DFT results

* FeNi2Rh5 (I4/mmm): r²SCAN small-sphere absorption in water over the 400–700 nm range 8.7 μm²/μm³, small-sphere absorption in water over the 700–1350 nm range 2.3 μm²/μm³